rhombohedral Mg<sub>12</sub>Zn<sub>6</sub>Ga (R-3, no. 148) was studied in DFT-r2SCAN, where its per-atom electron population of the occupied Zn(3d) states equals 10, its DOS-weighted average of E − E<sub>F</sub> over occupied Zn 3d states equals -7.52 eV, its per-atom electron population of the occupied Ga(4s) states equals 1.7, its DOS-weighted average of E − E<sub>F</sub> over occupied Ga 4s states equals -6.22 eV, its per-atom electron population of the occupied Ga(4p) states equals 3.8 and its DOS-weighted average of E − E<sub>F</sub> over occupied Ga 4p states equals -2.62 eV.